Computed values

Nb3Co4Cu (space group No. 139) (in the unit cell of Nb3Ru4Cu) was studied in DFT-r2SCAN, where its nearest-neighbor distance averaged over all atoms equals 2.633 angstrom and its ⟨d_NN⟩ (Co site, 14-fold coordination) equals 2.872 angstrom.

cubic KTaO3 (+1.8% [001]/[110] shear strain) was studied in DFT-r2SCAN, where its nearest-neighbor distance averaged over all atoms equals 2.156 angstrom, its shortest Ta–neighbor distance in the first coordination shell equals 1.994 angstrom and its maximum distance from Ta to its first-shell neighbors equals 1.996 angstrom.

CsSbO2 (space group No. 15) (in the unit cell of RbSbO2) was studied in DFT-r2SCAN, where its nearest-neighbor distance averaged over all atoms equals 2.198 angstrom and its ⟨d_NN⟩ (Cs site, 6-fold coordination) equals 3.024 angstrom.

Within DFT-r2SCAN, HfTiGe4 (space group No. 38) (+2.4% (001) biaxial strain, out-of-plane dimension fixed) is found to have a nearest-neighbor distance averaged over all atoms of 2.690 angstrom, a shortest Ti–neighbor distance in the first coordination shell of 2.758 angstrom and a maximum distance from Ti to its first-shell neighbors of 3.052 angstrom.

ScPdAg (space group I4mm) (on the lattice of ScAuAg) was studied in DFT-r2SCAN, where its nearest-neighbor distance averaged over all atoms equals 2.840 angstrom and its ⟨d_NN⟩ (Pd site, 10-fold coordination) equals 2.901 angstrom.

InGa2PSb2 (space group No. 156) (in the unit cell of InGa2PAs2) was studied in DFT-r2SCAN, where its nearest-neighbor distance averaged over all atoms equals 2.426 angstrom and its ⟨d_NN⟩ (Sb site, 4-fold coordination) equals 2.564 angstrom.

Within DFT-r2SCAN, V2MoPd (space group P4/nmm) (on the lattice of V2MoAu) is found to have a nearest-neighbor distance averaged over all atoms of 2.643 angstrom and a ⟨d_NN⟩ (Pd site, 14-fold coordination) of 2.920 angstrom.

WZrC2 (space group No. 174) (in the unit cell of WTiC2) was studied in DFT-r2SCAN, where its nearest-neighbor distance averaged over all atoms equals 2.106 angstrom and its mean distance between the Zr site and its first-shell neighbors equals 2.210 angstrom.

Within DFT-HSE06, AgInGa4S4Se4 (space group P-42m) (+1.5% shear strain between [110] and [001]) is found to have a nearest-neighbor distance averaged over all atoms of 2.400 angstrom, a shortest In–neighbor distance in the first coordination shell of 2.474 angstrom and a maximum distance from In to its first-shell neighbors of 2.479 angstrom.

In2AlP2As (space group No. 119) (+1.6% (001) biaxial strain, out-of-plane dimension fixed) was studied in DFT-r2SCAN, where its nearest-neighbor distance averaged over all atoms equals 2.518 angstrom, its shortest In–neighbor distance in the first coordination shell equals 2.582 angstrom and its maximum distance from In to its first-shell neighbors equals 2.630 angstrom.

Within DFT-r2SCAN, TiCoGe (space group P63/mmc) (on the lattice of MnCoGe) is found to have a nearest-neighbor distance averaged over all atoms of 2.453 angstrom and a ⟨d_NN⟩ (Ti site, 14-fold coordination) of 2.694 angstrom.

CaCoPtO6 (space group No. 149) (in the unit cell of CaIrPtO6) was studied in DFT-r2SCAN, where its nearest-neighbor distance averaged over all atoms equals 1.950 angstrom and its ⟨d_NN⟩ (Co site, 6-fold coordination) equals 1.876 angstrom.